| Compound | System | Theory | Remark | Quadrupole coupling C_Q of ²H [MHz] | Field-gradient asymmetry η |
|---|---|---|---|---|---|
| amorphous InGaZnO₄ | H atom (of a hydroxyl; nearest O at 0.972 and 1.91 Å; its O has Zn at 1.94 Å (which has 4 O), In at 2.09 Å (5 O)) at interstitial H (charge +1; as a hydroxyl; nearest metals In at 2.6 Å, Ga at 2.7 Å, Zn at 2.7 Å, Zn at 2.8 Å and Ga at 3.0 Å) | r²SCAN | such values missed their lab check, which had only other elements; a learned potential made the glass | 0.271 | 0.04 |